Computed values

1. the aqueous conversion of [Pd(C10H12N2O8)]²⁻ (square planar, singlet, ligand bound by 2 amine N and 2 carboxyl O) to [Pd(C10H12N2O8)(H2O)]²⁻ (square planar, singlet, ligand bound by 2 amine N and 1 carboxyl O), balanced by liquid water; ligand, in any protonation state: ethylenediaminetetraacetate: ωB97M-V/SMD//B3LYP-D4 with no outer waters (remark: not checked against measurements) standard Gibbs free energy change at 25 °C 20.8 kJ/mol
2. aqueous conversion of [TiO(C3H3O4)(H2O)3]⁺ (distorted octahedral, singlet, ligand bound by 2 carboxyl O, protonated at carboxyl O) to [Ti(C3H2O4)(OH)(H2O)3]⁺ (octahedral, singlet, ligand bound by 2 carboxyl O), balanced by liquid water; ligand, in any protonation state: malonate: r²SCAN-D4/SMD//B3LYP-D4 with no outer waters (remark: not checked against measurements) standard Gibbs free energy change at 25 °C -6.4 kJ/mol